Crystal	Space group	Functional	Result
LaFe2Si2	I4/mmm	r²SCAN	mass density 5.94 g/cm^3; energy of cohesion 5.00 eV per atom; DOS at the Fermi level 0.533 per eV per atom
LaTiSbO6	P312	r²SCAN	mass density 5.47 g/cm^3; energy above the convex hull of competing phases 7 meV/atom; energy of cohesion 5.96 eV per atom
K4CuO4	P-1	r²SCAN	mass density 2.96 g/cm^3; energy above the convex hull of competing phases 26 meV/atom; energy of cohesion 3.24 eV per atom
AgGaI4	P2_1/c	r2SCAN+rVV10	mass density 5.21 g/cm^3; energy above the convex hull of competing phases 10 meV/atom; energy of cohesion 2.47 eV per atom
MgB2O4	I-4	GGA-PBE	mass density 3.07 g/cm^3; energy of cohesion 6.28 eV per atom
CsHg4Cl5	I4mm	r2SCAN+rVV10	mass density 5.96 g/cm^3; energy of cohesion 2.01 eV per atom
Mn2Hf3Ta2O13	C2/m	GGA-PBE	mass density 7.28 g/cm^3; energy of cohesion 6.98 eV per atom
Co2O2(SO4)·3H2O	P-1	r2SCAN+rVV10	mass density 3.15 g/cm^3; energy of cohesion 4.13 eV per atom